Mg2SnGeP4 (I-4) by r2SCAN => total magnetic moment per atom 0.00 μ_B/atom
CsCeCuS3 (Cmcm) by r2SCAN+rVV10 => total magnetic moment per atom 0.00 μ_B/atom
Y7Pt2Se2 (Imm2) by r2SCAN+rVV10 => total magnetic moment per atom 0.00 μ_B/atom
Lu3Co11B4 (P6/mmm) by r2SCAN (remark: the magnetic order is undecided) => total magnetic moment per atom 0.59 μ_B/atom
CaPrCrO4 (Cmc21) by r2SCAN+U (remark: 4f moments left out) => total magnetic moment per atom 0.00 μ_B/atom
NbTeSe (P3m1) by vdW-DF3-opt2 (remark: the magnetic order is undecided) => total magnetic moment per atom 0.07 μ_B/atom
HfTa2N (P4/nmm) by r2SCAN => total magnetic moment per atom 0.00 μ_B/atom
Rb4In2S5 (P-1) by r2SCAN+rVV10 => total magnetic moment per atom 0.00 μ_B/atom
Sc2O (I41/amd) by r2SCAN => total magnetic moment per atom 0.00 μ_B/atom
La3InTe2 (Immm) by r2SCAN => total magnetic moment per atom 0.00 μ_B/atom
Fe4CoGe (P4/mmm) by PBEsol => total magnetic moment per atom 0.00 μ_B/atom
SrAg2SnS4 (I222) by r2SCAN+rVV10 => total magnetic moment per atom 0.00 μ_B/atom
Sc3PbS (Cmcm) by r2SCAN => total magnetic moment per atom 0.00 μ_B/atom
2H-copper scandium oxide by HSEsol => total magnetic moment per atom 0.00 μ_B/atom
Sc5S7 (C2/m) by r2SCAN => total magnetic moment per atom 0.00 μ_B/atom
SiAs4Se4 (P-3m1) by r2SCAN+D4 => total magnetic moment per atom 0.00 μ_B/atom
CdInSbTe (Cc) by r2SCAN+rVV10 => total magnetic moment per atom 0.00 μ_B/atom
Li3Zn2SbO6 (C2/m) by HSE06 => total magnetic moment per atom 0.00 μ_B/atom
Ba2CaO3 (P-3m1) by r2SCAN => total magnetic moment per atom 0.00 μ_B/atom
SrW4O12 (Im-3m) by r2SCAN => total magnetic moment per atom 0.00 μ_B/atom
magnesium tellurite (Pbca) by r2SCAN => total magnetic moment per atom 0.00 μ_B/atom
La3FeO6 (Cmc21) by r2SCAN => total magnetic moment per atom 0.50 μ_B/atom
ScPt6Sn (Fm-3m) by r2SCAN => total magnetic moment per atom 0.00 μ_B/atom
CsPt4O8 (C2/m) by HSE06 => total magnetic moment per atom 0.00 μ_B/atom